DFT results

Formula & Case & Functional & Remark & Stable charge state with the Fermi level at the VBM of monolayer WSe2 [e] & Stable charge state with the Fermi level at the conduction band minimum of monolayer WSe2 [e] \\
\hline
Se vacancy with added NH near the interface of amorphous HfO2 on monolayer WSe2 & defect depth 1.6 Å from interface 1, host monolayer WSe2 & HSE06+D3(BJ) & one site in one model; shallow levels aren't counted; the passivant doesn't stay bonded at the defect & 0.00 & -2 \\
Se vacancy with added F near the interface of h-BN on monolayer WSe2 & defect depth 1.6 Å from interface 1, host monolayer WSe2 & HSE06+D3(BJ) & one site in one model; shallow levels aren't counted; includes a wider rearrangement of the stack & 1 & -1 \\